DFT results

Calculations on Ti₅V₇ (No. 164) with DFT (PBEsol) (remark: without LO-TO splitting) yield a top optical phonon of 307 cm⁻¹.
Calculations on GaAl₂PSb₂ (No. 8) with DFT (PBEsol) (remark: without LO-TO splitting) yield a top optical phonon of 405 cm⁻¹.
With DFT (PBEsol), we obtain for TaNbC2 (I41/amd) (remark: without LO-TO splitting) a top optical phonon of 625 cm⁻¹.
Calculations on SrTiSb₂ (No. 166) with PET-OMAD-S (machine-learned potential) (remark: without LO-TO splitting) yield a top optical phonon of 216 cm⁻¹.
With DFT (PBEsol), we obtain for Ta4NbC4 (I4/m) (remark: without LO-TO splitting) a top optical phonon of 726 cm⁻¹.
With rVV10, we obtain for Ga₆Te₅Se (No. 8) (remark: without LO-TO splitting) a top optical phonon of 266 cm⁻¹.
Calculations on VCo2NiSi5 (Imm2) with SevenNet-0 (machine-learned potential) (remark: without LO-TO splitting) yield a top optical phonon of 380 cm⁻¹.
Calculations on CaCuBi (P4/nmm) with SevenNet-l3i5 (machine-learned potential) (remark: without LO-TO splitting) yield a top optical phonon of 158 cm⁻¹.
Calculations on Ag₂Zn₈Ga (No. 12) with PET-OMAD-S (machine-learned potential) (remark: without LO-TO splitting) yield a top optical phonon of 190 cm⁻¹.
Calculations on W2RuPt (I4/mmm) with PET-OMat-S (machine-learned potential) (remark: without LO-TO splitting) yield a top optical phonon of 227 cm⁻¹.
With rVV10, we obtain for Ge₂PtSe₂Te₂ (No. 12) (remark: without LO-TO splitting) a top optical phonon of 239 cm⁻¹.
Calculations on Tl₂MnSiSe₄ (No. 121) with DFT (PBEsol) (remark: not the ground state; without LO-TO splitting) yield a top optical phonon of 398 cm⁻¹.